DFT results

compound	system	theory	remark	ground-state q_Bader(Ru) [e]	Ru Bader charge (core-hole state, incl. hole charge) [e]
(2×2)-O/Ru(0001) (0.25 ML, hcp hollow)	surface Ru atom (bonded to H, O and 9 Ru; 1.1 Å below the adsorbate-free surface's top heavy atom) beside the adsorbed product of the step H2O → OH* + H* (H2O dissociates at a bond to H), areal coverage of 0.99 per square nanometer	r2SCAN on r2SCAN+rVV10 geometries	the product may have lower forms	0.28	-0.04
bare (110) face of RuAl	surface Ru atom (bonded to H, 6 Al and 4 Ru, and to C of the adsorbate; 0.1 Å above the adsorbate-free surface's top heavy atom) beside intact adsorbed C2H4, areal coverage of 1.00 per square nanometer	r2SCAN on r2SCAN+rVV10 geometries	-	-1.61	-1.46